Computed values

Crystal	Space group	Case	Method	Remark	¹⁷⁷Hf isotropic hyperfine parameter a_iso [MHz]	Dipolar ¹⁷⁷Hf hyperfine coupling constant T (A∥ = a_iso + 2T) [MHz]
polar orthorhombic hafnium oxide	Pca2₁	substitutional strontium on the hafnium site adjacent to hydrogen at an interstitial site (Sr(Hf)–Hᵢ), charge 0, spin 1/2, about C1 symmetry, nucleus: Hf with 7 O at 2.01 to 2.32 Å, 2.09 Å from the atom with the most spin	HSE06	this charge is never the stable one; the electron may be partly the host's own; the isotropic part lacks core polarization	-24.6	-0.95